Computed values

With SCAN, we obtain for Nb4InZnC2 in P-6m2 a DOS within ~0.2 eV of E$_{F}$ of 0.384 states/eV per atom.
Calculations on Ti2Pt2TlSb in I-42d with PET-OMat-S (machine-learned potential) (remark: without LO-TO splitting) yield a highest-frequency Γ mode without LO–TO splitting of 252 cm^-1.
Calculations on KIn2Br3 in Immm with PET-OMat-S (machine-learned potential) yield a cell volume per atom of 37.7 Å3/atom.
Calculations on ScAlSe2O6F2 in Pm with HSE06+BSE yield an exciton binding energy (lowest direct state) of 1.288 eV, an optical gap (lowest bright exciton) of 3.986 eV and a real part of the complex refractive index at 589 nm with excitonic effects of 1.895.
With WC, we obtain for SrYAl2 in Amm2 (remark: doubtful: it includes the strain energy of another functional's geometry) a ΔH$_{f}$ of -0.23 eV per atom.
Calculations on NaRb$_{2}$TlI$_{6}$ in R$\bar{3}$, no. 148 with DFT-r2SCAN (remark: doubtful) yield a hole effective mass (harmonic mean over directions) of 1.368 m_e.
With MACE-MPA-0 (machine-learned potential), we obtain for ZrWSe$_{4}$ in P2/m, no. 10 (remark: doubtful: it includes the strain energy of another functional's geometry) a ΔH$_{f}$ of -0.78 eV per atom.
Calculations on dialuminum tritelluride (Al$_{2}$Te$_{3}$) in Imm2, no. 44 with SOGGA yield a cell volume per atom of 30.6 Å3/atom.